DFT results

r2SCAN meta-GGA predicts that monoclinic LuFe4B3O10 (space group Cm) has a maximum site-projected spin moment of 3.670 μ_B.
r2SCAN meta-GGA gives monoclinic Mn4Pb2O9F2 (space group C2/m) a maximum site-projected spin moment of 2.920 μ_B.
GGA-PBEsol predicts that tetragonal EuGaAl3 (space group I-4m2) (biaxial ε∥ = -2%, (001) plane) has a maximum site-projected spin moment of 6.538 μ_B, a strain energy of 4.557 meV/atom and an avg. in-plane stress (+ = tension) of -1.697 GPa.
PBE+U gives monoclinic Pb2CoAs2O8 (space group C2/m) a maximum site-projected spin moment of 2.700 μ_B.